1. MgHgTe2 in Fd-3m: PET-MAD-S 1.6 (machine-learned potential) Γ-point frequency of the computational cell's topmost phonon branch 208.5 cm⁻¹, ΔE relative to the P4/mmm configuration 42.89 meV/atom
2. ordered Sn0.25Ge0.25Si0.5O2 in P321, P321-ordered, unlike-pair fraction 100%: rigid-ion Morse (force field) Γ-point frequency of the computational cell's topmost phonon branch 1078 cm⁻¹, ΔE relative to the P3 configuration 0.128 meV/atom
3. WTeO6 in I4/m: PET-OMat-S (machine-learned potential) Γ-point frequency of the computational cell's topmost phonon branch 957.2 cm⁻¹
4. IrTiSr2O6 in P4/mcc: MACE-MPA-0 (machine-learned potential) Γ-point frequency of the computational cell's topmost phonon branch 744.6 cm⁻¹, ΔE relative to the I4/m configuration 15.82 meV/atom
5. ZrCoN2Cl in F222: SevenNet-l3i5 (machine-learned potential) (remark: doubtful) Γ-point frequency of the computational cell's topmost phonon branch 735.3 cm⁻¹
6. TiMg2SiO6 in R-3, R-3-ordered, unlike-pair fraction 100%: DFT-PBEsol Γ-point frequency of the computational cell's topmost phonon branch 811.0 cm⁻¹, ΔE relative to the R3 configuration 9.340 meV/atom
7. MnSe in R-3m: DFT (LDA) Γ-point frequency of the computational cell's topmost phonon branch 186.1 cm⁻¹, highest spin moment of any atom 4.374 μB
8. SnHfS4 in I212121: PET-OMAD-S (machine-learned potential) Γ-point frequency of the computational cell's topmost phonon branch 404.1 cm⁻¹, ΔE relative to the I-4m2 configuration -15.77 meV/atom
9. TaPb2FeO6 in Pmma: MACE-MPA-0 (machine-learned potential) (remark: not the ground state) Γ-point frequency of the computational cell's topmost phonon branch 813.9 cm⁻¹, ΔE relative to the C2/m configuration 17.99 meV/atom
10. TaAgO3 in R-3c: DFT-PBEsol Γ-point frequency of the computational cell's topmost phonon branch 903.1 cm⁻¹
11. tetragonal TiCaO3 in I4/mcm: DFT (LDA) Γ-point frequency of the computational cell's topmost phonon branch 849.8 cm⁻¹
12. GaSb in Pmmn: MACE-MPA-0 (machine-learned potential) Γ-point frequency of the computational cell's topmost phonon branch 121.0 cm⁻¹
13. NiSr2TeO6 in P4/mbm: SevenNet-0 (machine-learned potential) Γ-point frequency of the computational cell's topmost phonon branch 652.2 cm⁻¹, ΔE relative to the I4/m configuration 139.6 meV/atom
14. SnTeO5 in Amm2: PET-OMat-S (machine-learned potential) Γ-point frequency of the computational cell's topmost phonon branch 853.0 cm⁻¹
15. SrCoTeO2 in P4/mmm: PET-OMat-S (machine-learned potential) Γ-point frequency of the computational cell's topmost phonon branch 263.2 cm⁻¹
16. NbTaTiN3 in C2/c: PET-MAD-S 1.6 (machine-learned potential) Γ-point frequency of the computational cell's topmost phonon branch 584.9 cm⁻¹, ΔE relative to the Imm2 configuration -2.818 meV/atom
17. MoTi3N2 in C2221: PET-OMat-S (machine-learned potential) Γ-point frequency of the computational cell's topmost phonon branch 627.1 cm⁻¹, ΔE relative to the Imm2 configuration -5.947 meV/atom
18. FeAgO2 in Cmcm, +1% strain applied along the [100] axis: DFT-PBE Γ-point frequency of the computational cell's topmost phonon branch 565.3 cm⁻¹, highest spin moment of any atom 3.607 μB, strain energy 0.501 meV/atom
19. rock salt CdO: DFT-r2SCAN Γ-point frequency of the computational cell's topmost phonon branch 452.6 cm⁻¹
20. GaYO3 in R-3, R-3-ordered, unlike-pair fraction 43%: DFT-PBEsol Γ-point frequency of the computational cell's topmost phonon branch 639.8 cm⁻¹, energy measured from that of the R32 ordering with an unlike-pair fraction of 71% 31.88 meV/atom
21. cubic perovskite NiTlF3: SevenNet-l3i5 (machine-learned potential) Γ-point frequency of the computational cell's topmost phonon branch 446.0 cm⁻¹
22. TaSbO5 in Amm2: PET-MAD-S 1.6 (machine-learned potential) Γ-point frequency of the computational cell's topmost phonon branch 995.5 cm⁻¹
23. SnS in Pmn21: rev-vdW-DF2 Γ-point frequency of the computational cell's topmost phonon branch 100.7 cm⁻¹
24. CdCrSSe in R3m: SevenNet-0 (machine-learned potential) (remark: doubtful: it relaxed to a cell whose proportions differ from the given one's by over 8%) Γ-point frequency of the computational cell's topmost phonon branch 271.0 cm⁻¹
25. ZrSiC2 in P3m1, P3m1 order with 38% unlike pairs: PET-OMat-S (machine-learned potential) Γ-point frequency of the computational cell's topmost phonon branch 826.0 cm⁻¹, ΔE relative to the P63mc configuration -56.43 meV/atom
26. TaNaO3 in R3c: DFT-r2SCAN Γ-point frequency of the computational cell's topmost phonon branch 953.7 cm⁻¹
27. GaF3 in R-3c: PET-OMat-S (machine-learned potential) Γ-point frequency of the computational cell's topmost phonon branch 620.7 cm⁻¹
28. Zn2ScLiO4 in P4/mmm: rigid-ion Morse (force field) Γ-point frequency of the computational cell's topmost phonon branch 803.2 cm⁻¹
29. cubic perovskite NiKF3, (001) plane strained biaxially by +3%: DFT-r2SCAN Γ-point frequency of the computational cell's topmost phonon branch 518.2 cm⁻¹, highest spin moment of any atom 1.681 μB, strain energy 12.43 meV/atom, average in-plane normal stress (+ tensile, − compressive) 4.866 GPa [expt.: unstrained NiKF3 (perovskite, Pm-3m): ordered moment = 2.2 μB (for Ni)]
30. Fe in I4/mmm, -3.6% biaxial strain in (110), no Poisson relaxation: MEAM (force field) Γ-point frequency of the computational cell's topmost phonon branch 291.1 cm⁻¹, strain energy 42.85 meV/atom, average in-plane normal stress (+ tensile, − compressive) -16.95 GPa
31. ordered Ba0.5Sr0.5Zr0.5Ti0.5O3 in P42/m: SevenNet-0+D3(BJ) (machine-learned potential) Γ-point frequency of the computational cell's topmost phonon branch 803.6 cm⁻¹, ΔE relative to the I-4 configuration -0.666 meV/atom
32. RuTiSr2O6 in P4/mcc: MACE-MPA-0 (machine-learned potential) Γ-point frequency of the computational cell's topmost phonon branch 741.8 cm⁻¹, ΔE relative to the I4/m configuration 9.983 meV/atom